Crystal; Symmetry; Case; Functional; Remark; Result
tetragonal Co2NiPt; P4/mmm; -; r2SCAN; -; bulk modulus 224 GPa
tetragonal NaSr3Ti2V2N8; P4mm; -; r2SCAN; -; V/N 13.9 A^3/atom
hexagonal Ti3SiN2; P63/mmc; -; r2SCAN; -; bulk modulus 219 GPa
hexagonal Ca3FeO5; P63/mmc; -; r2SCAN; -; "density ρ 3.68 g/cm^3; formation energy ΔE_cp relative to the most competing phases 55 meV atom⁻¹; energy of cohesion 5.44 eV atom⁻¹"
monoclinic Sr2Lu2O5; P21/m; -; r2SCAN; -; enthalpy of formation -3.44 eV atom⁻¹
ZrP2O5F4; P21/m; (102) surface; r2SCAN+rVV10; perhaps lowered by a distortion; γ_surf 0.14 J/m2
monoclinic GeIr2O7; C2/c; -; r2SCAN; -; "site magnetic moment (max.) 0.31 μB; magnetization 0.00 T; absolute value of the spin polarization at E_F 0.00 %; min(E_non-FM) − E_FM -17 meV per magnetic atom"
rhombohedral Pb3In4O12; R3; -; r2SCAN; -; bulk modulus 159 GPa
rhombohedral Y2Se3; R-3c; -; r2SCAN+rVV10; -; V/N 28.5 A^3/atom
monoclinic AlTaWO7; C2/m; -; r2SCAN+rVV10; -; "density ρ 7.85 g/cm^3; formation energy ΔE_cp relative to the most competing phases 15 meV atom⁻¹; energy of cohesion 6.92 eV atom⁻¹"
monoclinic Ta3Nb6Mo; P21/m; -; PBEsol+DMFT at 600 K with a fixed double counting, paramagnetic; -; "paramagnetic DMFT band gap 0.0 eV; m*/m_band (DMFT) 1.06; γ per formula unit (DMFT) 31.7 mJ/(mol K²); maximum instantaneous local moment along a single axis (DMFT) 1.74 μB; largest long-lived local moment along one axis in paramagnetic DMFT 0.13 μB"
monoclinic MnFe6(PO4)8; Pm; -; r2SCAN+U; the magnetic order is undecided; magnetization M 0.07 Bohr magnetons per atom
ZnSn2Sb2; C2; -; r2SCAN+rVV10; -; enthalpy of formation -0.06 eV atom⁻¹
monoclinic Sr2MgAlN3; C2/c; -; r2SCAN; -; "density ρ 4.22 g/cm^3; formation energy ΔE_cp relative to the most competing phases 97 meV atom⁻¹; energy of cohesion 4.32 eV atom⁻¹"
Mo2MnB4; Immm; -; r2SCAN; -; enthalpy of formation -0.38 eV atom⁻¹
cubic KSrHfNbO6; F-43m; -; HSE06; -; "theoretical E_g (direct) 3.95 eV; theoretical SOC-corrected band gap 3.89 eV"
hexagonal Ir2B; P63/mmc; -; r2SCAN; -; V/N 11.8 A^3/atom
orthorhombic Rh2Zn2H; Cmce; -; r2SCAN; -; bulk modulus 179 GPa
monoclinic LiMg3Sb3; P21/m; -; r2SCAN+rVV10; -; theoretical band gap E_g 0.00 eV
MnFe2Pt; P4/mmm; -; r2SCAN; -; enthalpy of formation -0.21 eV atom⁻¹
CrMoN2; Pmn21; -; r2SCAN; -; bulk modulus 299 GPa
tetragonal Ga2SbP; I-42d; -; r2SCAN; -; V/N 24.1 A^3/atom
monoclinic MoNiIrSi2; P21/m; -; r2SCAN; -; "density ρ 10.13 g/cm^3; formation energy ΔE_cp relative to the most competing phases 58 meV atom⁻¹; energy of cohesion 5.89 eV atom⁻¹; D(E_F) 0.45 per eV per atom"
PaNiAg4; P2/m; -; r2SCAN; -; enthalpy of formation -0.08 eV atom⁻¹